DFT results

Crystal; Space group; Theory; Remark; Energy of mixing from Na2O and Li2O in the Fm-3m structure [meV/atom]
cubic NaLiO; F4̄3m, #216; SevenNet-l3i5+D3(BJ) (machine-learned potential); doubtful: the cell and its end members may not have kept one structure; 137.1